| Formula | Space group | Case | Theory | Remark | Formation energy from the elements [eV atom⁻¹] |
|---|---|---|---|---|---|
| BaGa | P63/mmc | - | PET-MAD-S 1.6 (machine-learned potential) | - | -0.41 |
| CaPdIn2 | Cmcm | - | hybrid DFT (HSE06) | doubtful: it includes the strain energy of another functional's geometry | -0.74 |
| TiMo2 | I4/mmm | - | MACE-MPA-0 (machine-learned potential) | - | -0.16 |
| Zr2Ir2NiCuAl2 | P-4m2 | - | SevenNet-0 (machine-learned potential) | - | -0.73 |
| Bi2Sb4O8BrCl | I4/mmm | - | DFT (PBEsol) | - | -1.31 |
| Rh4Ni | Immm | - | PET-OMat-S (machine-learned potential) | - | 0.02 |
| K2PbSn2Se4 | C2/m | - | DFT (LDA) | doubtful: it includes the strain energy of another functional's geometry | -0.74 |
| BeAg2SnTe4 | I-4 | - | hybrid DFT (HSE06) | - | -0.30 |
| MnFe | P-3m1 | - | RPA@PBEsol | doubtful: it includes the strain energy of another functional's geometry | 0.21 |
| BiSb3S3Te3 | Pm | free-standing 2D crystal, layer number N = 1 | r2SCAN+D3(BJ) | - | -0.18 |
| Ba3CaLa2N4 | Pm | - | vdW-DF-cx | doubtful: it includes the strain energy of another functional's geometry | -1.16 |
| WV3Se8 | Cm | sheet, 1 layer | r2SCAN+rVV10 | doubtful: it includes the strain energy of another functional's geometry | -0.70 |